Calculated properties

r2SCAN+rVV10 gives a (001)-oriented ferroelectric KNbO3 film (P4mm) sandwiched between short-circuited cobalt-terminated CoAl(001) electrodes (17 cation planes thick, ending in KO, CsCl-type CoAl strained to fit the film, abrupt single-domain model, at the interface that the polarization points away from) (remark: not checked against measurements) an interfacial O–Co contact density (O in the film, Co in the electrode) of 6.3 per nm², a minimum distance between O in the film and Co in the electrode of 1.80 angstrom, an average O(film)–Co(electrode) contact distance of 1.80 angstrom, an interfacial K–Co contact density (K in the film, Co in the electrode) of 31.7 per nm², a minimum distance between K in the film and Co in the electrode of 2.41 angstrom and an average K(film)–Co(electrode) contact distance of 3.31 angstrom.